trigonal PbSn2SSe2 in P-3m1 (under biaxial strain of -1.2% in the (11-20) plane) was studied in GGA-PBEsol (remark: without LO-TO splitting), where its ω_max(Γ) equals 202 cm⁻¹. AlAgSTe in Pmm2 was studied in GGA-PBEsol (remark: without LO-TO splitting), where its ω_max(Γ) equals 331 cm⁻¹. tetragonal SnSrTi2O6 in P4mm was studied in GGA-PBEsol (remark: without LO-TO splitting), where its ω_max(Γ) equals 798 cm⁻¹. trigonal VMoSe2 in P-3m1 was studied in MACE-MPA-0 (machine-learned potential) (remark: without LO-TO splitting), where its ω_max(Γ) equals 216 cm⁻¹. rocksalt titanium nitride in Fm-3m (under an applied pressure of 6 GPa) was studied in GFN1-xTB (tight binding) (remark: without LO-TO splitting), where its ω_max(Γ) equals 306 cm⁻¹. Within PET-OMAD-S (machine-learned potential), tetragonal TlAlBi2 in P4/mmm (remark: without LO-TO splitting) is found to have an ω_max(Γ) of 105 cm⁻¹. trigonal AuCuSnBi in P3m1 (under biaxial strain of -1% in the (11-20) plane) was studied in GGA-PBE (remark: without LO-TO splitting), where its ω_max(Γ) equals 190 cm⁻¹. monoclinic Sr2HfSnO6 in C2/m was studied in MACE-MPA-0 (machine-learned potential) (remark: without LO-TO splitting), where its ω_max(Γ) equals 734 cm⁻¹.